Calculated properties

- C8H7KS2 (P2_1/c): r2SCAN+rVV10 valence band DOS mass 9.1 m_0, valence-band effective DOS at room temperature 6.8e+20 per cm³, E(VB) − E(VB−1) 0.00 eV
- SnTe2Se6 (C2/m): r2SCAN+rVV10 valence band DOS mass 3.2 m_0, valence-band effective DOS at room temperature 1.5e+20 per cm³, E(VB) − E(VB−1) 0.04 eV